Simulation summary

HfZr2TiO8 [I-4] was studied in DFT-PBE (remark: doubtful: it includes the strain energy of another functional's geometry), where its E_mix (ref. HfZrO4 and ZrTiO4, both I41/a) equals 1.878 meV atom⁻¹.